Simulation summary

Within r2SCAN meta-GGA, trigonal Au₂GdGe₂La in P3m1, trigonal is found to have a bulk modulus B of 91 GPa.
rhombohedral Hg₃O₇Sr₄ in R-3m, rhombohedral was studied in r2SCAN meta-GGA, where its bulk modulus B equals 68 GPa.